Computed values

Formula	Space group	Case	Theory	Result
selenium	P3121, No. 152	-1.5% isotropic strain within the (0001) plane	PET-OMAD-S+D3(BJ) (machine-learned potential)	energy difference ΔE with respect to the unstrained lattice 1.559 meV atom⁻¹; avg. in-plane stress (+ = tension) -0.783 GPa
CoRu7	Amm2, No. 38	+1% strain along the [001] axis, no transverse cell relaxation	DFT (PBEsol)	average nearest-neighbor distance 2.588 Å; minimum first-shell coordination distance d_min of Ru 2.577 Å; distance from Ru to its farthest first-shell neighbor 2.725 Å
FeGaHg2	P42/mnm, No. 136	-	DFT (PBE)	atomic volume 20.1 Å³/atom
cubic K3Bi	Fm-3m	-1% uniaxial strain along [110]	DFT (PBEsol)	calculated smallest valence-to-conduction band gap at the same k-point 0.251 eV
NbP	P-6m2	+1.5% biaxial strain in the (0001) plane, other dimensions held	PET-MAD-S 1.6 (machine-learned potential)	energy difference ΔE with respect to the unstrained lattice 7.939 meV atom⁻¹; avg. in-plane stress (+ = tension) 5.166 GPa
Ag4BiSbSr	R3m, No. 160	-	SevenNet-0 (machine-learned potential)	atomic volume 24.8 Å³/atom
Mo3W	Cmmm, No. 65	-3% [010] uniaxial strain	DFT (PBE)	calculated VBM–CBM gap 0.00 eV
C2Ge5Si	R3m, No. 160	-1% isotropic strain within the (0001) plane	DFT (PBE)	atomic volume 17.3 Å³/atom